Simulation summary

According to transition-state theory on HSE06-D3(BJ)//r2SCAN+rVV10, the reaction O-[C3H9Si]* + MoO2Cl2 → O-MoOCl2(O[C3H9Si])* at a full inhibitor layer of (diethylamino)trimethylsilane (bound by SiMe3(NEt2) + H* → SiC3H9* + C4H11N; 2.8 per nm²) on amorphous SiO2 with 4.1 OH/nm² (1.45 nm² surface unit cell, gas-phase pressure of 10 Pa) (remark: not checked against measurements; one patch of a glass that a learned potential made; the slab has a lower form; with estimated vibrations) has a decadic logarithm of the rate coefficient in s⁻¹ for reaction out of the adsorbed state at 400 °C of 0.0.